First-principles data

| formula | space group | functional | result |
|---|---|---|---|
| Ba2SiSe4 | P21/c | r2SCAN+rVV10 | electron effective mass m* 0.95 mₑ |
| Cu₂FeGeS₄ | Pmn2₁, orthorhombic | r²SCAN | germanium electric field gradient (Vzz) 0.47 ×10²¹ V/m²; EFG asymmetry parameter η at the Ge site 0.37; unsigned quadrupole coupling constant (QCC) of Ge 2.23 MHz; position of the highest-frequency peak in the germanium NQR spectrum 0.367 MHz |
| Cs₃Sn₄Cl₁₂ | Im3̄m, cubic | r2SCAN+rVV10 | net magnetic moment μ 0.00 μB per atom |
| Cs₄AgI₃ | Cmmm, orthorhombic | r2SCAN+rVV10 shifted to the HSE06 gap | calculated absorption edge offset above Eg 0.02 eV; lowest photon energy with direct absorption coefficient α_dir ≥ 10 μm⁻¹ 2.73 eV; direct contribution to the absorption coefficient at 589 nm 0.00 per μm; photovoltaic efficiency limit of a 0.5 μm film from direct optical transitions 9.1 % |
| LiPt2CdGa2 | P-3m1 | r²SCAN | Re εr at 633 nm wavelength -18; imaginary dielectric function ε2(633 nm) 13 |
| MgSO₄ | I4₁/amd, tetragonal | HSE06 | calculated Eg^dir 7.94 eV; calculated band gap with SOC 7.94 eV |
| Ti₆Ir₂N | C2/m, monoclinic | r²SCAN | ΔEf -0.92 eV per atom |
| Zr3FeZn2 | P4/mmm | r²SCAN | DOS(EF) 0.58 per eV per atom |